hydroxylated (1̄11) face of monoclinic-phase ZrO₂ bearing 4.5 bridging OH groups per square nanometer, surface Zr atom (bonded to 6 O, and to N of the adsorbate; 1.1 Å below the adsorbate-free surface's top heavy atom) beside intact adsorbed Hf(NMe2)4, surface concentration Γ = 0.75 nm⁻² | r2SCAN on r2SCAN+rVV10 geometries (remark: a bond of the surface opens) | Bader charge on Zr in the ground state 2.66 e | Bader charge on Zr in the core-hole state, including the charge of the hole 2.66 e